DFT results

formula  symmetry  system  method  remark  result
h-BN  -  erbium substituting for boron  r2SCAN+rVV10  -  r$_{min}$(Er–N), charge state q = +1 2.08 Å; displacement of Er from the lattice site in charge state +1 1.25 Å; r$_{min}$(Er–N), charge state q = -1 2.08 Å; displacement of Er from the lattice site in charge state -1 1.08 Å
gas-phase dissociative ionization e⁻ + Cu(NHMe) → Cu⁺ + NHMe + 2 e⁻  -  -  B2GP-PLYP-D3(BJ)//ωB97X-D3(BJ)  not checked against measurements  thermochemical threshold E$_{th}$(0 K) 10.01 eV
gas-phase dissociative electron attachment e⁻ + InCl2(OEt) → InCl2 + OEt⁻  -  -  CCSD(T)//ωB97X-D3(BJ)  not checked against measurements  thermochemical threshold E$_{th}$(0 K) 1.38 eV
t-ZrO$_{2}$:La (P42/nmc) with 6.25% La on the cation sublattice and 1.56% charge-compensating V_O on the O sublattice  -  in-plane lattice fixed to the polar phase's (111) plane at 0% biaxial strain, most stable orientation of this phase, one Zr$_{30}$La$_{2}$O$_{63}$ special quasirandom structure  r2SCAN+rVV10  -  Z*(La), mean 4.27 e; Z*(Zr), mean 5.41 e; Z*(O), mean -2.71 e
amorphous SiO$_{2}$ slab carrying 4.1 F atoms per nm² of surface  -  etch step (*O)2SiF2 + HCl(g) → (*O)SiClF2 + *OH (HCl breaking the Si-O back bond), at the Si atom initially bonded to two F (1.56, 1.58 Å) and two O (1.60, 1.61 Å), 1.61 Å bond cleaved, 1.45 nm² surface cell  r2SCAN+rVV10  one edge is a state of the slab's back; one patch of a glass that a learned potential made; one site of one small amorphous model; the surface is metastable, as it has a lower form  highest occupied level of the slab relative to the vacuum level before reaction -8.84 eV; LUMO level of the slab before the etch step (E$_{vac}$ = 0) -2.35 eV
3C-carborundum  No. 216  Fe$_{C}$ defect, defect charge +1, 1 unpaired spin, Fe shifted off its lattice site, akin to an interstitial-vacancy complex, no phonon scattering by electrons or holes, 1E20 defects/cc  r2SCAN + T-matrix and Boltzmann transport  this method missed its lab check on dopants that give free carriers; the defect's scattering is probably a little low; leaves out scattering by the defect's spin or reorientation; may not be converged in the phonon mesh  lattice thermal conductivity at 300 K with defect scattering from force-constant changes only 204 W/mK
gas-phase reaction W(SiMe3)Cl5 → WCl5 + SiMe3  -  -  PBE0-D3(BJ)  -  interatomic distance from tungsten to the silicon atom of the leaving ligand in the reactant 2.616 Å; sum of Wiberg-Mayer bond orders to the leaving ligand 0.58; relaxed force constant (1/compliance constant) of the scissile bond 83 N/m; QTAIM charge of the leaving ligand in the reactant 0.55 e; electronic dissociation energy to frozen fragments 210 kJ mol⁻¹
amorphous HfO$_{2}$ with 10.0 S-for-O substitutions per nm² on its originally clean surface  -  1.20 nm² surface cell  r2SCAN+rVV10  a rebuilt layer, which a real surface needn't reach; one patch of a glass that a learned potential made; the slab may be too thin  mean net atomic charge (Bader) before modification, surface Hf that gains 1 added S neighbours 2.70 e; mean net atomic charge (Bader) after modification, surface Hf with 1 added S neighbors 2.64 e; initial mean bond distance to back-bonded O neighbors, intact bonds, for surface Hf that takes up 1 added S 2.121 Å; avg. Hf-O back bond length, modified surface, intact bonds, surface Hf with 1 added S 2.113 Å
cod adsorbed on Si-terminated PtSi(011) (axes b < a < c)  -  cod: 1,5-cyclooctadiene  rev-vdW-DF2  this method missed its lab check on binding energies  G$_{ads}$ (harmonic), 10 Pa, 200 °C -0.53 eV; G$_{ads}$ (harmonic), 10 Pa, 300 °C -0.25 eV; G$_{ads}$ (harmonic), 10 Pa, 400 °C 0.04 eV
interstitial B at the Σ9 (114)[1-10] symmetric tilt grain boundary in bcc Mo  -  one B atom per 0.21 nm² of boundary, pulled along its normal at 0 K with the lateral lattice held, 36-site bicrystal 4.5 Å across at its narrowest with boundaries 14 Å apart  RPBE  not checked against measurements; usually a few % past an instability  theoretical tensile strength (peak normal stress) 36.3 GPa
180° ferroelectric domain wall lying in the (10-10) plane of wurtzite Al$_{0.167}$Sc$_{0.417}$Ga$_{0.417}$N  -  zigzag inversion domain wall IDB*, one random distribution of the alloying elements, 216 sites in the model  r2SCAN on r2SCAN+rVV10 geometries  not checked against measurements  domain wall energy per unit area 178 mJ/m²; mean energy barrier for one-step propagation of a planar domain wall 277 mJ/m²
clean Ru(0001)  -  reaction C5HF6O2* + H2O → Hhfac + OH* at a full inhibitor layer of hexafluoroacetylacetone (enol) (bound by Hhfac → C5HO2F6* + ½ H2; 2.5 per nm²), surface cell area 1.57 nm², p = 10 Pa  transition-state theory on rev-vdW-DF2//r2SCAN+rVV10  r2SCAN+rVV10 missed its lab check on layers' densities and losses; includes a rearrangement of the surface; the loss may only thin the layer  log10(net TOF / s⁻¹) at 150 °C, without competing reactions -3.2; log10(net TOF / s⁻¹) at 250 °C, without competing reactions -1.2; log10(net TOF / s⁻¹) at 350 °C, without competing reactions -0.6; log10(net TOF / s⁻¹) at 450 °C, without competing reactions -0.5
gaseous ZnC10H23NO in the saturated vapor over solid Zn2(C8H18NO)2(Et)2 (C8H18NO has SMILES CC(CN(C)C)C(C)(C)[O-])  -  molecular crystal, space group P21/c, 2 formula units per primitive cell  r2SCAN+rVV10//rev-vdW-DF2  the same calculation in rev-vdW-DF2 missed its lab check on differences between like compounds; melting and decomposition are ignored  mole fraction at the temperature giving a vapor pressure of 1 Torr 0.00029
bare NiAl(110)  -  Cl atom (bonded to Al and 2 Ni of the surface) of reacted SiHCl3 (split into Cl2HSi (on Ni) and Cl (on Al and Ni)), coverage 1.08 per nm²  RPBE ΔSCF on r2SCAN+rVV10 geometries  not checked against measurements; other products may be lower  Cl 2p3/2 core-electron binding energy shift (ΔCEBE) relative to Cl bound to Si in an isolated SiHCl$_{3}$ molecule once the adsorbate-free substrate's work function is added -2.98 eV
Si on C's site near the interface of SiO2 on 4H-SiC(1-100)  -  0.2 Å into the amorphous SiO2 from interface 1, at a site bonded to 1 O + 3 Si  HSE  one site in one model; this method missed its lab check  isotropic Si-29 hyperfine coupling constant of the atom with the largest spin density, charge state -1 -412.7 MHz
reactant complex of the gas-phase abstraction Ru(Me-amd)2(CO)2 + H → Ru(CH3NC(CH2)NCH3)(Me-amd)(CO)2 + H2  -  doublet; Me-amd: N,N'-dimethylacetamidinate  PBE0-D3(BJ)//ωB97X-D3(BJ)  not checked against measurements  ΔH(298 K) relative to separated reactants -2.2 kJ mol⁻¹
clean Ag(111)  -  ordered monolayer of the thiol C2H6S (R-SH → RS* + ½ H2, R = ethyl)  rev-vdW-DF2  this kind of calculation missed its lab check; without the metal adatoms that real thiolates bind  optimal packing density among 3.97, 4.63 and 5.56 (lowest energy per molecule) 4.63 molecules/nm²
gallium(III) antimonide  -  Er$_{Ga}$ defect  HSE  -  only stable charge state 0.00 e
hydroxylated α-Al$_{2}$O$_{3}$(0001) surface (15.3 bridging OH nm⁻²)  -  reaction O-AlCl2* + H2O → O-AlCl(OH)* + HCl (co-reactant's ligand exchange; following O-H* + AlCl3 → O-AlCl2* + HCl; the grafted Al is bonded to one O and two OH of the surface), 1.37 nm² surface cell  r2SCAN+rVV10  -  ZPE(adsorbed state before reaction) − ZPE(separated reactants) 0.13 eV; zero-point energy correction to the reaction energy from the separated reactants to the separated products -0.04 eV
H-containing symmetric tilt CSL boundary Σ13 (431)[-111] in fcc-Cu  -  interstitial impurity, 1.02 impurity atoms per nm²  r2SCAN + Landauer transport  this method missed its lab check on pure metals' clean boundaries; may not be converged  change in specific resistance relative to the clean grain boundary 0.025 fΩ m²; areal resistance 0.167 fΩ m²; mean reflection coefficient for electrons 16.2 %; ballistic Landauer conductance per unit area 0.9695 ×10¹⁵ S/m²
H-terminated Si(100)-(2×1) (one H per dimer atom)  -  surface Si atom (bonded to H and 2 Si, and to O of the adsorbate; 0.1 Å above the adsorbate-free surface's top heavy atom) beside reacted Co(CO)3(NO) (inserted into a surface Si-Si bond), surface coverage 0.85 nm⁻²  r2SCAN on r2SCAN+rVV10 geometries  other products may be lower  atoms-in-molecules (AIM) charge on Si in the ground state 1.40 e; Si Bader charge (core-hole state, incl. hole charge) 0.40 e
the reaction CH3O* → CH3* + O* on Sc/Si-terminated ScSi(010) (axes c < a < b)  -  -  harmonic transition-state theory on RPBE//rev-vdW-DF2  -  log₁₀ of the forward rate constant k$_{f}$ (s⁻¹) at 200 °C -3.4; log₁₀ of the forward rate constant k$_{f}$ (s⁻¹) at 300 °C -0.4; log₁₀ of the forward rate constant k$_{f}$ (s⁻¹) at 400 °C 1.7
ZnO:Ge (P63mc, [Ge] = 1.2×10²¹ cm⁻³, 2.78% of Zn sites)  -  periodic dopants in charge state q = 0, undoped lattice parameters from r2SCAN, w/o SOC  r²SCAN  not checked against measurements  electron–dopant scattering potential (rms matrix element × cell volume) for states 0.60 Å⁻¹ apart and 1.05 eV from the band edge 110 eV Å³
non-crystalline InGaZnO$_{4}$ with 6.9 surface OH per nm²  -  reaction O-H* + Si(OEt)4 → O-Si(OEt)3* + EtOH (first ligand exchange), 1.16 nm² surface cell  r2SCAN+rVV10  a more strongly bound state lies off this path; one patch of a glass that a learned potential made  ΔZPE‡ (transition state minus adsorbed state) -0.08 eV; ZPE(adsorbed state before reaction) − ZPE(separated reactants) 0.00 eV
Zr3Al4C6  R-3m  r2SCAN structure  HSE06 + Boltzmann transport with a constant mean free path  the same calculation in r2SCAN missed its lab check; may not be converged; so anisotropic that a polycrystal's value can lie far from the mean  Hall carrier concentration n$_{H}$ at 295 K (from the magnitude of the mean R$_{H}$) 0.570 ×10²² cm⁻³; ratio of Hall mobility to mean free path (in nm) at 295 K 2.60 cm² V⁻¹ s⁻¹
Ti-doped orthorhombic Pbcn Hf$_{0.5}$Zr$_{0.5}$O$_{2}$ with 37.5% of cation sites doped  -  no applied stress, one SQS realization with cell contents Ti$_{12}$Hf$_{10}$Zr$_{10}$O$_{64}$  r2SCAN+rVV10  -  crystal volume per cation-sublattice site 34.29 Å3
the aqueous cleavage of the Si-O bond of SiF3-OGe(OH)3 (a cluster model of SiGe's oxide) by water  -  3 further explicit waters, in pure water, associative path  PBE0-D3(BJ)/SMD//B3LYP-D4  this method missed its lab check  Gibbs free energy change for forming the third intermediate (adduct) from the isolated reactants at 25 °C 16.6 kJ mol⁻¹; ΔG(TS4) vs. separated reactants (Si–O cleavage, 25 °C) 27.6 kJ mol⁻¹; Gibbs free energy change from the separated reactants to the product complex at 25 °C 8.4 kJ mol⁻¹
gas-phase reaction PI3 + NH3 → PI2(NH2) + HI  -  -  PBE0-D3(BJ)  not checked against measurements  enthalpy of reaction at 298 K 21.3 kJ mol⁻¹; reaction entropy at 298 K and 1 bar 11 J/(mol K)
ZrO$_{2}$:Sn (Pca2₁, Sn on 25% of cation sites)  -  unstressed, one Zr$_{24}$Sn$_{8}$O$_{64}$ SQS, uniform polarization inversion, SA-type oxygen displacement across the cation planes, Pbcm structure on the path  HSE06 on r2SCAN+rVV10 geometries  -  calculated band gap E$_{g}$ (at the transition state) 4.63 eV
EtCpH on Rh(111)  -  EtCpH: 1-ethylcyclopentadiene  optB88-vdW//rev-vdW-DF2  the same calculation in rev-vdW-DF2 missed its lab check on binding energies  G$_{ads}$ (harmonic), 10 Pa, 200 °C -0.95 eV; G$_{ads}$ (harmonic), 10 Pa, 300 °C -0.65 eV; G$_{ads}$ (harmonic), 10 Pa, 400 °C -0.35 eV
BaZnGe  P63/mmc  r2SCAN structure  PBEsol + Boltzmann transport with a constant relaxation time  the same calculation in r2SCAN missed its lab check on Hall coefficients for a constant mean free path; the mean Hall coefficient's sign depends on the scattering that is assumed; so anisotropic that a polycrystal's value can lie far from the mean  ordinary Hall coefficient R$_{0}$ at 295 K in a weak field parallel to a (negative for electron-like carriers) -8.15 ×10⁻¹⁰ m³/C; low-field ordinary Hall coeff. (295 K, B ∥ c, n-type negative) 58.0 ×10⁻¹⁰ m³/C; direction-averaged ordinary low-field Hall coefficient R$_{H}$ at 295 K (negative for electrons) 13.9 ×10⁻¹⁰ m³/C
amorphous HfO$_{2}$ MIM capacitor with Ru(0001) electrodes  -  mean line of the regular Hf atoms 3 to 5.5 Å from the metal in the amorphous HfO2 in a stack  LAK ΔSCF on r2SCAN geometries  one small model of the interface; the stack has a lower, rebuilt form; the oxide's binding energies are probably too high  ΔBE (Hf 4f, Fermi-referenced solid minus vacuum-referenced HfF$_{4}$ gas) -8.70 eV